crystal  system  functional  remark  migration barrier for the domain-wall step through the defect, easier direction [eV]  domain-wall step barrier through the defect, harder direction [eV]  largest overall uphill energy for the domain wall to get past the defect, easier of the two directions [eV]  maximum cumulative energy rise as the domain wall passes the defect, harder direction [eV]  total barrier to moving the same area of domain wall with no defect present [eV]
B_Ga at the 180° (11-20) domain wall in wurtzite GaN  armchair IDB, q = 0, 1 defect per 114 Å² of wall, rigid planar wall motion  LDA on r2SCAN+rVV10 geometries  not checked against measurements  2.266  2.266  2.521  2.522  2.277